Calculated properties

scandium tantalate [I-4m2]
functional: TASK
hole effective mass (harmonic mean over directions): 1.913 m_0

Pb2SrO2Cl2 [C2/m]
functional: DFT (LDA)
remark: doubtful: it includes the strain energy of another functional's geometry
formation energy: -1.93 eV atom⁻¹

TiW2HfO8 [Imm2]
functional: SevenNet-0 (machine-learned potential)
mean atomic volume: 12.1 Å^3/atom

BiY2SbS6 [Pm]
functional: DD-RSH-CAM+SOC
calculated band gap E_g: 1.40 eV

Y3SbS2 [Immm]
functional: MACE-MPA-0 (machine-learned potential)
VRH shear modulus G: 40.87 GPa
E_Hill: 103.6 GPa
Voigt-Reuss-Hill Poisson ratio ν_VRH: 0.268
longitudinal sound velocity v_l (polycrystalline): 4.979 km/s
aggregate shear-wave velocity V_S: 2.805 km/s
elastic Debye temperature θ_D: 321.6 K

Mg4ZnSe5 [I-4m2]
functional: SCAN+rVV10
mean atomic volume: 25.2 Å^3/atom

CdSiBi2 [I-42d], -2% uniaxial strain along [100]
functional: DFT-r2SCAN
mean atomic volume: 33.5 Å^3/atom

Pd2InAl [Fm-3m]
functional: DFT-r2SCAN
remark: doubtful: two programs disagree under PBEsol
electron-phonon interaction constant lambda: 0.556